DFT results

With r²SCAN, we obtain for rhombohedral BiLaSrS (R3m, no. 160) a harmonic average of the effective mass of holes over crystal directions of 0.388 m0.
With AM05, we obtain for orthorhombic BiInS3 (Pnma, no. 62) (remark: doubtful) a harmonic average of the effective mass of holes over crystal directions of 1.043 m0.
With PBEsol, we obtain for rhombohedral Ag3Cs3P2 (R-3m, no. 166) a harmonic average of the effective mass of holes over crystal directions of 1.028 m0, a Hill-averaged shear modulus GH of 8.43 GPa, a polycrystalline Young's modulus (Hill) of 22.60 GPa, a C11 of 35.84 GPa and a C12 of 12.14 GPa.
With LDA, we obtain for rhombohedral ordered AlAs0.75Sb0.25 (R3m, no. 160) a harmonic average of the effective mass of holes over crystal directions of 0.258 m0, a Hill-averaged shear modulus GH of 39.42 GPa, a polycrystalline Young's modulus (Hill) of 99.20 GPa, a C11 of 127.7 GPa and a C12 of 41.69 GPa.
Calculations on hexagonal PtSrO3 (P63mc, no. 186) with PBEsol yield a harmonic average of the effective mass of holes over crystal directions of 2.054 m0, a C11 of 101.7 GPa, a C12 of 30.49 GPa, a C13 of 28.57 GPa and a C33 of 272.8 GPa.
With PBEsol, we obtain for trigonal AlHgSI (P3m1, no. 156) (remark: doubtful: it relaxed to a cell whose proportions differ from the given one's by over 8%) a harmonic average of the effective mass of holes over crystal directions of 0.521 m0, a Hill-averaged shear modulus GH of 10.74 GPa, a polycrystalline Young's modulus (Hill) of 27.20 GPa, a C11 of 66.87 GPa and a C12 of 19.86 GPa.
Calculations on monoclinic TiCu4TeS3 (Cm, no. 8) with PBEsol (remark: doubtful) yield a harmonic average of the effective mass of holes over crystal directions of 0.889 m0.
With MGGAC, we obtain for NaBO2 (Cc) (remark: doubtful) a harmonic average of the effective mass of holes over crystal directions of 2.924 m0.